r²SCAN+rVV10 run on M-phase (P21/c) ZrO2 (-111) film with 5 layers of metal ions and vacuum on both sides, 1 O replaced by 2 F apiece on each surface per 44 Å² cell (remark: not checked against measurements) finished: average bond length d of surface F atoms with 1 cation neighbor = 2.07 angstrom, Bader charge averaged over surface F atoms with 1 cation–F bond = -0.78 e, mean cation–F bond length for 2-coordinate F at the surface = 2.15 angstrom, average q_Bader of surface F bound to 2 cations = -0.77 e, mean cation–O bond length for 3-coordinate O at the surface = 2.14 angstrom, average q_Bader of surface O bound to 3 cations = -1.31 e
r²SCAN+rVV10 run on M-phase (P21/c) Hf0.5Zr0.5O2 (111) film with 5 layers of metal ions and vacuum on both sides, Hf and Zr ordered in alternating planes, 2 × (O → 2 F) per face per 49 Å² surface cell (remark: not checked against measurements) finished: mean bond length of F bound to 1 cation (at the face with the lower vacuum level) = 1.91 Å, mean Bader charge of F bound to 1 cation (at the face with the lower vacuum level) = -0.69 e, mean bond distance from F to its 2 nearest-neighbor cations at the surface where the vacuum level is lower = 2.14 angstrom, mean Bader charge on F atoms coordinated by 2 cations on the lower-vacuum-level face = -0.75 e, mean bond distance from O to its 3 nearest-neighbor cations at the surface where the vacuum level is lower = 2.12 angstrom, mean Bader charge on O atoms coordinated by 3 cations on the lower-vacuum-level face = -1.30 e